First-principles data

At the HSE06 hybrid DFT level, Gd on Ba's site in tetragonal BaTiO3 in P4mm (remark: the perfect host is probably unstable at 0 K; a further charge may be stable; this method missed its lab check) shows a most positive thermodynamically stable charge state of 1 e and a lowest stable charge state of 0.00 e.

At the HSE06 hybrid DFT level, phosphorus-site iodine in ordered In₀.₂₅Al₀.₇₅P in P4̄3m (alloy with ordered site occupancies) (remark: a further charge may be stable) shows a most positive thermodynamically stable charge state of 2 e and a lowest stable charge state of 0.00 e.